Computed values

vdW-DF-cx run on Sn2S3Se in Pm, freestanding sheet, 1-layer-thick film (remark: doubtful) finished: VBM depth below vacuum = 6.40 eV
PBEsol run on MgZnTe2 (11-20) in P3m1, d_slab = 4.4 Å finished: VBM depth below vacuum = 5.84 eV
r2SCAN+D3(BJ) run on HfZr2SnS8 in Cm, freestanding sheet, 1-layer-thick film finished: VBM depth below vacuum = 6.86 eV
HSE06@PBE run on stishovite (SiO2), (100) surface, d_slab = 16.9 Å finished: VBM depth below vacuum = 9.92 eV [experiment: SiO2 (amorphous): ionisation energy = 9.4 eV]
PBE run on ScCuTe2 in P3m1, (11-20) surface, 8.5 Å film finished: VBM depth below vacuum = 4.94 eV
LDA run on 3R-MoSe2, freestanding sheet, 2-layer stack (remark: doubtful) finished: VBM depth below vacuum = 5.30 eV
PBEsol run on rock-salt BaSe (001) in Fm-3m, d_slab = 16.4 Å finished: VBM depth below vacuum = 4.26 eV [experiment: BaSe (cubic, Fm-3m): ionisation energy = 4.7 eV (298 K, photoelectric threshold)]
r²SCAN run on CrSiTe3, freestanding sheet finished: VBM depth below vacuum = 5.24 eV
PBEsol run on zinc-blende HfC (110), d_slab = 14.1 Å finished: VBM depth below vacuum = 3.17 eV
revTPSS run on CdHgTe2 in R3m, (11-20) surface, 9.4 Å film finished: VBM depth below vacuum = 5.15 eV
LDA run on ZrSn3Se8 in P-3m1, sheet, 2 layers finished: VBM depth below vacuum = 6.19 eV
PBE0@PBE run on NaMgF3 in Pnma, (100) surface, 11.0 Å film finished: VBM depth below vacuum = 10.34 eV
PBEsol run on MgBi2TiO6 (11-20) in R-3, d_slab = 8.5 Å finished: VBM depth below vacuum = 5.59 eV
r²SCAN run on SnBiSbTe4 in R3m, freestanding sheet, 2-layer stack (remark: doubtful) finished: VBM depth below vacuum = 4.93 eV
PBE run on WRuO4 (001) in P-42_1m, d_slab = 5.7 Å finished: VBM depth below vacuum = 5.15 eV
PW91 run on Ga2AlSb3 (11-20) in P3m1, d_slab = 4.4 Å finished: VBM depth below vacuum = 4.79 eV